r2SCAN predicts that LiLa2CuO2Te2 (space group P-4m2) has an electron mass (in the ab plane) of 1.1 m_e and an electron mass (along c) of 0.92 m_e.

r2SCAN gives SrAg2Al (space group Pnma, No. 62) an interband ε2 (3 eV) of 6.6 and an interband ε2 (5 eV) of 4.1.

r²SCAN+rVV10 gives ScTe2 (space group C2/m, No. 12) a bulk modulus of 62 GPa.

r2SCAN predicts that LaScCu2Si2 (space group P-3m1, No. 164) has a permittivity at 633 nm (ε1) of 7.8 and a permittivity at 633 nm (ε2) of 16.

r²SCAN+U gives Tl3Cu2F7 (space group I4/mmm, No. 139) a largest spin moment within a sphere of 0.79 μB.

r²SCAN+U+rVV10 gives MnSn2(BO3)2 (space group C2/m) a mean Bader basin volume (Mn) of 10.1 Å³, a mean Bader basin volume (Sn) of 23.0 Å³, a mean Bader basin volume (B) of 1.6 Å³ and a mean Bader basin volume (O) of 14.2 Å³.

r2SCAN predicts that Hf4Ir2In5 (space group P2/m) has a resistivity times mean free path along worst axis of 53.1 ×10⁻¹⁶ Ω m².

r2SCAN predicts that Ag2AuZn4 (space group Cmmm, No. 65) has a shear modulus of 34.9 GPa, a Young's modulus of 94.0 GPa, a Poisson ratio of 0.35, a density of 9.63 g/cm³, a hydrostatic bulk modulus of 102 GPa and a universal anisotropy index of 1.2.